DFT results

HSE06 hybrid DFT gives the Ti(Hf)-Ba(Hf) complex in m-hafnium dioxide (charge -3, spin 1/2, about C1 symmetry, nucleus: O with 1 Ti at 1.83 Å, 1 Hf at 2.03 Å and 1 Ba at 2.40 Å, 1.83 Å from the atom with the most spin) a ¹⁷O principal hyperfine coupling constant (smallest in magnitude) of 3.70 MHz, a ¹⁷O principal hyperfine coupling constant (middle by magnitude) of 6.16 MHz, a ¹⁷O principal hyperfine coupling constant (largest in magnitude) of 7.14 MHz and a core-polarization contribution to the ¹⁷O isotropic hyperfine coupling constant of -3.17 MHz.
HSE06 hybrid DFT gives C on O's site next to La on Zr's site in HfZrO4 (space group Pc) (polar orthorhombic phase, Hf and Zr in alternate (001) planes, charge 0, spin 1/2, on the O site with 1 Hf and 2 Zr at a mean 2.11 Å, about C1 symmetry, nucleus: O with 2 Zr at 2.00 to 2.20 Å and 1 Hf at 2.10 Å, 2.85 Å from the atom with the most spin) a ¹⁷O principal hyperfine coupling constant (smallest in magnitude) of -6.11 MHz, a ¹⁷O principal hyperfine coupling constant (middle by magnitude) of -6.33 MHz, a ¹⁷O principal hyperfine coupling constant (largest in magnitude) of -16.2 MHz and a core-polarization contribution to the ¹⁷O isotropic hyperfine coupling constant of 2.45 MHz.